Simulation summary

gas-phase dissociative ionization e⁻ + HfCl2(NEtMe) → HfCl(NEtMe)⁺ (rearranged) + Cl + 2 e⁻; CCSD(T)//ωB97X-D3(BJ) (remark: not checked against measurements); Eth (thermochemical, 0 K): 11.38 eV
cluster of 2 Bi atoms on the clean β-Si3N4(0001) surface, before reaction with the surface; rev-vdW-DF2 (remark: the same calculation in r2SCAN+rVV10 missed its lab check; the surface is metastable, as it has a lower form); energy of the heaped or upright form relative to the flat-lying form: 3.08 eV
Ru (P63/mmc), cleavage fracture on a (0001) plane decorated with Cu_Ru substitutional defects, Cu areal density 7.9 nm⁻², i.e. 1 per 2 in-plane primitive cells, uncharged cell, interlayer spacing 2.13 Å at the cut; PBEsol on rescaled r2SCAN geometries (remark: not checked against measurements; may be of another magnetic state); relaxed W_sep (total for the two surfaces): 5.09 J/m²
reaction Ni(CH2CHCH2)(Cp)* + H* → Ni(CH2CHCH2)* + CpH* on Ni/Si-terminated NiSi(010) (axes b < a < c); harmonic transition-state theory on optB88-vdW//rev-vdW-DF2 (remark: the same calculation in rev-vdW-DF2 missed its lab check on barriers; the saddle is only one stage's, and another may be higher; DFT didn't follow the whole path); lg(kf/s⁻¹) at 200 °C, site-normalised, unit coverages: 2.7; lg(kf/s⁻¹) at 300 °C, site-normalised, unit coverages: 4.5; lg(kf/s⁻¹) at 400 °C, site-normalised, unit coverages: 5.8; log10 of the backward rate constant in site⁻¹ s⁻¹ at 300 °C and unit coverages: -9.4